{"formula": "Sr₂Rh₉B₆", "sg": "#191", "xc": "r2SCAN meta-GGA", "remark": "metallic, and in good metals electrons carry most of the heat", "Pugh ratio (K/G)": 2.01, "v_l [km s⁻¹]": 6.28, "transverse wave speed c_T [km s⁻¹]": 3.43, "average acoustic velocity [km s⁻¹]": 3.83, "Debye temperature (Θ_D) [K]": 475, "amorphous limit of the lattice thermal conductivity [W/m-K]": 1.3}
{"formula": "TbGa₂", "sg": "#191", "xc": "r2SCAN meta-GGA", "remark": "metallic, and in good metals electrons carry most of the heat", "Pugh ratio (K/G)": 1.30, "v_l [km s⁻¹]": 4.61, "transverse wave speed c_T [km s⁻¹]": 2.84, "average acoustic velocity [km s⁻¹]": 3.14, "Debye temperature (Θ_D) [K]": 339, "amorphous limit of the lattice thermal conductivity [W/m-K]": 0.76}
{"formula": "TiPd₅P", "sg": "#123", "xc": "r2SCAN meta-GGA", "bulk elastic modulus [GPa]": 187}
{"formula": "ZrPtZn₅", "sg": "#123", "xc": "r2SCAN meta-GGA", "zz component of the Zr electric-field-gradient tensor in its principal axis system [×10²¹ V/m²]": -5.52, "electric field gradient asymmetry η at the zirconium nucleus": 0.00, "magnitude of e²qQ/h at the Zr site [MHz]": 23.5, "highest zero-field quadrupole resonance frequency of the Zr nuclei [MHz]": 7.05}